compound  space group  case  method  result
MgBi2O4  C2/m  at 4.5 GPa  LAK  m_h* (harmonic average over directions) 0.904 m0
Hf₃Ta₂WN₆  P3m1, no. 156  +3% uniaxial strain along [11-20], other dimensions held  DFT-LDA  calculated band gap 0.00 eV